DFT results

ZrTiVN$_{3}$ (P3m1, No. 156), C$_{N}$ (next to 3 Ti and 3 V), 1 of 12 replaced by r²SCAN → lattice constant a 3.075 Å, lattice parameter c 7.434 Å, avg. dopant–NN distance (6 neighbors) 2.066 Å, relative change in mean atomic volume 0.619 %